DFT results

formula & space group & system & method & remark & result \\
\hline
TiSn3O8 & Immm, no. 71 & Ti 2p, reference: titanium, in space group 194 & DFT (r2SCAN) & - & VBM-referenced binding energy (BE) 456.11 eV; shift in binding energy 2.31 eV; initial-state CLS 0.49 eV; relaxation contribution to the binding energy shift 1.82 eV \\
Cd2Zn2TeSe3 & C2 & - & r2SCAN+rVV10 and r2SCAN & - & highest electromechanical coupling k² in the thickness-shear mode 0.6 %; maximum effective transverse piezoelectric stress constant of a clamped thin film 0.13 C/m2; energy-harvesting figure of merit FOM_max 0.2 GPa \\
K2Pb3(CO3)3F2 & P63/mmc & - & r2SCAN+rVV10 & without LO-TO splitting & highest optical phonon frequency at Γ 1436 cm⁻¹ \\
hexagonal antiperovskite Ba3SbN & - & - & r2SCAN+rVV10 & - & wavenumber shift per unit pressure of the highest-lying mode 8.3 cm-1/GPa; mode Grüneisen parameter of the highest-frequency phonon 0.57; minimum of −∂ln ωi/∂ln V over modes with ωi ≥ 50 cm-1 0.44; incompressibility 31 GPa \\
PtTe2F & C2/m, no. 12 & absolute temperature 600 K & r2SCAN+rVV10 & - & upper cut-off frequency enclosing 50% of the integrated spectral thermal conductivity κ(ω) for 100 nm grains 52 cm⁻¹; upper cut-off frequency enclosing 90% of the integrated spectral thermal conductivity κ(ω) for 100 nm grains 88 cm⁻¹ \\
ordered Ba0.5Sr0.5Hf0.5Zr0.5O3 & P21, no. 4 & CB electrons & HSE06+SOC & - & 300 K Seebeck coefficient when doped to 1e+18 carriers per cubic centimeter -471 μV K⁻¹; 300 K Seebeck coefficient when doped to 1e+19 carriers per cubic centimeter -281 μV K⁻¹; 300 K Seebeck coefficient when doped to 1e+20 carriers per cubic centimeter -133 μV K⁻¹; 300 K Seebeck coefficient when doped to 1e+21 carriers per cubic centimeter -50 μV K⁻¹ \\
LaMnOSe2 & C2/m, no. 12 & absolute temperature 600 K & DFT (r2SCAN) & metallic, and in good metals electrons carry most of the heat; the lattice part leaves out scattering by electrons, so may be too high & κL 1.7 W/(m·K); isotopically pure lattice thermal conductivity 1.7 W/(m·K); lattice thermal conductivity including grain-boundary scattering (100 nm grains) 1.5 W/(m·K); thermal diffusivity due to phonons 0.81 mm²/s; CV per unit volume 2.07 MJ/(m³ K); heat-capacity-weighted anharmonic phonon linewidth as a percentage of frequency 5.4 \\
Sc2MoO6 & P42/mnm, no. 136 & hole-type charge carriers & HSE06+SOC & - & maximum S²σ/τ at 300 K 6.1 ×10¹⁰ W/(m K² s); maximum S²σ/τ at 600 K 16 ×10¹⁰ W/(m K² s); maximum S²σ/τ at 900 K 25 ×10¹⁰ W/(m K² s) \\